Crystal	Space group	Theory	Average volume per atom [Å^3/atom]
SrScSn	P4/nmm, no. 129	PET-OMAD-S (machine-learned potential)	30.0
Ag2Al2Se3S	C2	r2SCAN	23.6